First-principles data

According to DFT (PBE), Cd₂ZnS₂Se (P3m1) (+3.6% uniaxial strain along [11-20], other dimensions held) has an average nearest-neighbor distance ⟨dNN⟩ of 2.501 Å, a shortest Zn–neighbor distance in the first coordination shell of 2.366 Å and a maximum distance from Zn to its first-shell neighbors of 2.572 Å.
According to DFT (PBEsol), intermetallic HfCrFe₂ (P4/mmm) (-3.6% uniaxial strain along [001], other dimensions held) has an average nearest-neighbor distance ⟨dNN⟩ of 2.441 Å, a shortest Hf–neighbor distance in the first coordination shell of 2.706 Å and a maximum distance from Hf to its first-shell neighbors of 2.800 Å.
According to DFT (r2SCAN), the titanium vanadium silicide TiVSi₄ (P2/c) (+2% uniaxial strain along [100], other dimensions held) has an average nearest-neighbor distance ⟨dNN⟩ of 2.492 Å, a shortest Ti–neighbor distance in the first coordination shell of 2.556 Å and a maximum distance from Ti to its first-shell neighbors of 2.778 Å.
At the DFT (PBE) level, Cd2TiGeO6 (R3) (+2% biaxial strain in the (0001) plane, other dimensions held) shows an average nearest-neighbor distance ⟨dNN⟩ of 2.000 Å, a shortest Ti–neighbor distance in the first coordination shell of 1.944 Å and a maximum distance from Ti to its first-shell neighbors of 2.092 Å.
According to DFT (PBEsol), delta-Ni₅Ga₃ (+2% uniaxial strain along [001], other dimensions held) has an average nearest-neighbor distance ⟨dNN⟩ of 2.446 Å, a shortest Ni–neighbor distance in the first coordination shell of 2.397 Å and a maximum distance from Ni to its first-shell neighbors of 2.651 Å.
According to DFT (PBEsol), the vanadium niobium oxide VNbO₄ (Cmmm) (+3.6% biaxial strain in the (001) plane, other dimensions held) has an average nearest-neighbor distance ⟨dNN⟩ of 2.005 Å, a shortest Nb–neighbor distance in the first coordination shell of 2.016 Å and a maximum distance from Nb to its first-shell neighbors of 2.062 Å.
At the PBE+D3(BJ) level, AgCuF4 (P21/c) (+1.2% shear strain between [001] and [010]) shows an average nearest-neighbor distance ⟨dNN⟩ of 1.915 Å and a shortest F–neighbor distance in the first coordination shell of 1.860 Å.
According to DFT (LDA), Ir2Au2Ga3Si3 (Pm) (on the lattice of Ir2Au2Ga3Al3) has an average nearest-neighbor distance ⟨dNN⟩ of 2.469 Å and a first-shell ⟨d⟩ at the Si site of 2.780 Å.
According to DFT (PBEsol), In2GaAlO6 (R3) (+4.5% biaxial strain in the (10-10) plane, other dimensions held) has an average nearest-neighbor distance ⟨dNN⟩ of 2.021 Å, a shortest Al–neighbor distance in the first coordination shell of 1.953 Å and a maximum distance from Al to its first-shell neighbors of 2.066 Å.
At the rev-vdW-DF2 level, Mo₄SeTe₇ (Pm) (-2.4% biaxial strain in the (001) plane, other dimensions held) shows an average nearest-neighbor distance ⟨dNN⟩ of 2.669 Å, a shortest Se–neighbor distance in the first coordination shell of 2.540 Å and a maximum distance from Se to its first-shell neighbors of 2.549 Å.
At the DFT (PBEsol) level, the niobium chromium nitride NbCrN₂ (P4/mmm) (on the lattice of NbVN2) shows an average nearest-neighbor distance ⟨dNN⟩ of 2.118 Å and a ⟨d⟩ from the Cr site to its 6 NNs of 2.126 Å.
According to r²SCAN+D3(BJ), the copper fluoride CuF₂ (Pbca) (+1% uniaxial strain along [100], other dimensions held) has an average nearest-neighbor distance ⟨dNN⟩ of 1.902 Å, a shortest F–neighbor distance in the first coordination shell of 1.902 Å and a maximum distance from F to its first-shell neighbors of 1.908 Å.
According to DFT (r2SCAN), an isolated sheet of molybdenum sulfide MoS₂ (-1.2% biaxial strain in its plane) has an average nearest-neighbor distance ⟨dNN⟩ of 2.397 Å, a separation of the outermost nuclei along the surface normal of 3.130 Å, a shortest S–neighbor distance in the first coordination shell of 2.397 Å and a maximum distance from S to its first-shell neighbors of 2.397 Å.
At the DFT (PBE) level, AlIn3As4 (P-43m) (on the lattice of AlIn3P4) shows an average nearest-neighbor distance ⟨dNN⟩ of 2.471 Å and a ⟨d⟩ from the As site to its 4 NNs of 2.530 Å.
According to DFT (PBEsol), a sheet of TiTaS2Te2 (-2% biaxial strain in its plane) has an average nearest-neighbor distance ⟨dNN⟩ of 2.525 Å, a separation of the outermost nuclei along the surface normal of 3.857 Å, a shortest Ta–neighbor distance in the first coordination shell of 2.438 Å and a maximum distance from Ta to its first-shell neighbors of 2.438 Å.
According to DFT (r2SCAN), the yttrium scandium aluminum nitride Y₃Sc₂AlN₆ (Cm) (+1.6% biaxial strain in the (100) plane, other dimensions held) has an average nearest-neighbor distance ⟨dNN⟩ of 2.236 Å, a shortest Sc–neighbor distance in the first coordination shell of 2.192 Å and a maximum distance from Sc to its first-shell neighbors of 2.413 Å.
At the PBE+D3(BJ) level, the indium gallium telluride InGa₇Te₈ (P3m1) (on the lattice of InGa7Se8) shows an average nearest-neighbor distance ⟨dNN⟩ of 2.506 Å and a ⟨d⟩ from the Te site to its 3 NNs of 2.606 Å.
According to DFT (PBEsol), InBTeF₄ (F4̄3m) (on the lattice of InBSeF4) has an average nearest-neighbor distance ⟨dNN⟩ of 1.860 Å and a ⟨d⟩ from the Te site to its 20 NNs of 3.027 Å.
According to DFT (PBEsol), Y2O3 (R-3c) (on the lattice of In2O3) has an average nearest-neighbor distance ⟨dNN⟩ of 2.136 Å and a ⟨d⟩ from the Y site to its 6 NNs of 2.199 Å.
At the rev-vdW-DF2 level, the iron telluride FeTe (P4/nmm) (on the lattice of FeSe) shows an average nearest-neighbor distance ⟨dNN⟩ of 2.508 Å and a ⟨d⟩ from the Te site to its 4 NNs of 2.508 Å.
According to DFT (PBEsol), vacancy-ordered double perovskite Cs2TeCl6 (Fm-3m) (-1.5% uniaxial strain along [110], other dimensions held) has an average nearest-neighbor distance ⟨dNN⟩ of 2.787 Å, a shortest Cs–neighbor distance in the first coordination shell of 3.637 Å and a maximum distance from Cs to its first-shell neighbors of 3.691 Å.
According to PBE+D3(BJ), trigonal Te (P3₁21) (remark: doubtful) has an average nearest-neighbor distance ⟨dNN⟩ of 2.936 Å, a shortest Te–neighbor distance in the first coordination shell of 2.936 Å and a maximum distance from Te to its first-shell neighbors of 2.936 Å.
At the DFT (PBE) level, Ta3Nb2Ru5 (P2/m) (+6.75% shear strain between [001] and [010]) shows an average nearest-neighbor distance ⟨dNN⟩ of 2.611 Å, a shortest Nb–neighbor distance in the first coordination shell of 2.671 Å and a maximum distance from Nb to its first-shell neighbors of 3.083 Å.
At the DFT (PBEsol) level, In₄CN₃ (Pm3̄m) (on the lattice of Hf4CN3) shows an average nearest-neighbor distance ⟨dNN⟩ of 2.260 Å and a ⟨d⟩ from the In site to its 6 NNs of 2.260 Å.
At the DFT (PBEsol) level, the hafnium zirconium niobium oxide Hf₂ZrNbO₈ (Amm2) (+3% shear strain between [001] and [010]) shows an average nearest-neighbor distance ⟨dNN⟩ of 2.049 Å, a shortest Hf–neighbor distance in the first coordination shell of 2.039 Å and a maximum distance from Hf to its first-shell neighbors of 2.519 Å.
At the DFT (PBEsol) level, CsRbSnF6 (P3m1) (+2% biaxial strain in the (10-10) plane, other dimensions held) shows an average nearest-neighbor distance ⟨dNN⟩ of 2.233 Å, a shortest Sn–neighbor distance in the first coordination shell of 1.992 Å and a maximum distance from Sn to its first-shell neighbors of 1.996 Å.
At the DFT (PBEsol) level, an isolated sheet of chromium selenide Cr₃Se₄ shows an average nearest-neighbor distance ⟨dNN⟩ of 2.500 Å, a separation of the outermost nuclei along the surface normal of 9.030 Å, a cell length a of 3.590 Å and a first-shell ⟨d⟩ at the Cr site of 2.975 Å.
According to DFT (PBE), TiPdSi (F222) (on the lattice of TiGeSi) has an average nearest-neighbor distance ⟨dNN⟩ of 2.591 Å and a ⟨d⟩ from the Pd site to its 10 NNs of 2.750 Å.
At the rVV10 level, the titanium molybdenum selenide Ti₃MoSe₈ (P6̄m2) (on the lattice of W3MoSe8) shows an average nearest-neighbor distance ⟨dNN⟩ of 2.561 Å and a ⟨d⟩ from the Ti site to its 6 NNs of 2.559 Å.
According to DFT (PBEsol), the tungsten titanium carbide WTi₃C₄ (R3̄m) (+2% biaxial strain in the (0001) plane, other dimensions held) has an average nearest-neighbor distance ⟨dNN⟩ of 2.175 Å, a shortest C–neighbor distance in the first coordination shell of 2.171 Å and a maximum distance from C to its first-shell neighbors of 2.194 Å.
At the DFT (PBEsol) level, the hafnium zirconium oxide HfZrO₄ (P2₁) (on the lattice of HfTiO4) shows an average nearest-neighbor distance ⟨dNN⟩ of 2.012 Å and a ⟨d⟩ from the Zr site to its 7 NNs of 2.100 Å.
At the DFT (PBEsol) level, K₂TeO₃ (P3̄) (-4.5% biaxial strain in the (0001) plane, other dimensions held) shows an average nearest-neighbor distance ⟨dNN⟩ of 2.124 Å, a shortest O–neighbor distance in the first coordination shell of 1.870 Å and a maximum distance from O to its first-shell neighbors of 1.870 Å.